First-principles data

Task: estimate the PET-OMat-S (machine-learned potential) result for hexagonal Cd$_{2}$MnS$_{3}$ [P6$_{3}$mc] (remark: not the ground state).
Answer: lowest optical phonon at the zone centre (negative if imaginary) 24.81 cm⁻¹

Task: estimate the PBEsol result for rhombohedral Hf$_{2}$GaC [R3m].
Answer: lowest optical phonon at the zone centre (negative if imaginary) 101.2 cm⁻¹, resistivity from phonons at 300 K (in the basal plane) 12.95 μΩ cm, resistivity from phonons at 300 K (along c) 99.95 μΩ cm, electron-phonon coupling constant λ 0.256 and electrons' mean free path at 300 K 11.28 nm

Q: What does LDA give for A15 trichromium silicide?
A: The lowest optical phonon at the zone centre (negative if imaginary) is 216.6 cm⁻¹.

Task: estimate the r2SCAN result for hexagonal W$_{3}$Te$_{4}$ [P6$_{3}$/m].
Answer: lowest optical phonon at the zone centre (negative if imaginary) 47.11 cm⁻¹

Task: estimate the PET-OMat-S+D3(BJ) (machine-learned potential) result for tetragonal Ga$_{3}$SbAs$_{2}$ [I$\bar{4}$m2].
Answer: lowest optical phonon at the zone centre (negative if imaginary) 55.82 cm⁻¹, mean lattice thermal conductivity at 300 K 18.02 W/(m K), lattice thermal conductivity across the c axis at 300 K 19.89 W/(m K), lattice thermal conductivity along the c axis at 300 K 14.27 W/(m K) and mean lattice thermal conductivity at 300 K with a single isotope of each element 18.33 W/(m K)

Q: What does PBEsol give for orthorhombic Mn$_{2}$GeSe$_{4}$ [Cmmm] (remark: not the ground state)?
A: The lowest optical phonon at the zone centre (negative if imaginary) is 67.46 cm⁻¹.

Q: What does HSE06 give for ZrCo2P2 [P-3m1]?
A: The lowest optical phonon at the zone centre (negative if imaginary) is 182.3 cm⁻¹.

Task: estimate the rVV10 result for trigonal PbCdTe$_{2}$ [P3m1].
Answer: lowest optical phonon at the zone centre (negative if imaginary) 10.17 cm⁻¹

Task: estimate the PET-MAD-S 1.6 (machine-learned potential) result for orthorhombic ordered BaZn$_{2}$AlSi$_{0.5}$Ge$_{0.5}$ [Amm2] (-1.5% [001] uniaxial strain).
Answer: lowest optical phonon at the zone centre (negative if imaginary) 38.19 cm⁻¹

Q: What does r2SCAN give for hexagonal Al$_{5}$C$_{3}$N [P6$_{3}$mc] (+1% strain along [11$\bar{2}$0], no Poisson relaxation)?
A: The lowest optical phonon at the zone centre (negative if imaginary) is 84.40 cm⁻¹, the mean electronic relative permittivity is 6.512 and the long-wavelength refractive index (mean over directions) is 2.552.

Q: What does GAM give for rhombohedral potassium hexachloroniobate(V) (KNbCl$_{6}$) [R$\bar{3}$] (under 8 GPa)?
A: The lowest optical phonon at the zone centre (negative if imaginary) is 94.31 cm⁻¹, the mean electronic relative permittivity is 4.616, the long-wavelength refractive index (mean over directions) is 2.148 and the birefringence (extraordinary less ordinary index) is 0.001.

Q: What does PET-OMat-S (machine-learned potential) give for tetragonal Fe$_{2}$CuAl$_{3}$ [P4/mmm] (+1.5% strain along [110], no Poisson relaxation)?
A: The lowest optical phonon at the zone centre (negative if imaginary) is 132.5 cm⁻¹.

Q: What does HSE06 give for tetragonal HfTiN$_{2}$S [I4mm] ((001)-plane biaxial strain: -1%)?
A: The lowest optical phonon at the zone centre (negative if imaginary) is 51.39 cm⁻¹.

Q: What does vdW-DF-cx give for cubic nickel germanide (NiGe) [P2$_{1}$3]?
A: The lowest optical phonon at the zone centre (negative if imaginary) is 60.77 cm⁻¹.

Task: estimate the HISS result for monoclinic Ta$_{2}$WO$_{8}$ [Cm].
Answer: lowest optical phonon at the zone centre (negative if imaginary) -225.3 cm⁻¹

Task: estimate the PBEsol result for cubic CoSc$_{3}$N [Pm$\bar{3}$m].
Answer: lowest optical phonon at the zone centre (negative if imaginary) 45.84 cm⁻¹

Task: estimate the PBEsol result for trigonal Sn$_{5}$Si$_{2}$C [P3m1] (under 4 GPa).
Answer: lowest optical phonon at the zone centre (negative if imaginary) 24.17 cm⁻¹

Task: estimate the PBEsol result for orthorhombic In$_{3}$B$_{2}$As$_{5}$ [Imm2].
Answer: lowest optical phonon at the zone centre (negative if imaginary) 36.56 cm⁻¹

Task: estimate the r2SCAN result for tetragonal BaIn$_{2}$Te$_{4}$ [P4/nbm].
Answer: lowest optical phonon at the zone centre (negative if imaginary) 32.81 cm⁻¹, mean lattice thermal conductivity at 300 K 1.404 W/(m K), lattice thermal conductivity across the c axis at 300 K 1.058 W/(m K), lattice thermal conductivity along the c axis at 300 K 2.097 W/(m K) and mean lattice thermal conductivity at 300 K with a single isotope of each element 1.414 W/(m K)

Task: estimate the PET-OMat-S (machine-learned potential) result for NaRuF₆ [R3̄, no. 148] (remark: doubtful: it relaxed to a cell whose proportions differ from the given one's by over 8%).
Answer: lowest optical phonon at the zone centre (negative if imaginary) 49.62 cm⁻¹

Q: What does HSE06 give for Zr2Fe2Al [Immm] (-3% uniaxial strain along [100])?
A: The lowest optical phonon at the zone centre (negative if imaginary) is 124.9 cm⁻¹.

Task: estimate the PBEsol result for tetragonal CsMg$_{4}$As$_{3}$ [P4/mmm].
Answer: lowest optical phonon at the zone centre (negative if imaginary) 37.71 cm⁻¹

Q: What does HSE06+D3(BJ) give for trigonal SnMoS$_{3}$Te [P3m1]?
A: The lowest optical phonon at the zone centre (negative if imaginary) is 27.38 cm⁻¹.

Task: estimate the HSE06 result for monoclinic ordered Sn$_{0.125}$Si$_{0.875}$ [Cm] ((001)-plane biaxial strain: +1.6%).
Answer: lowest optical phonon at the zone centre (negative if imaginary) 81.88 cm⁻¹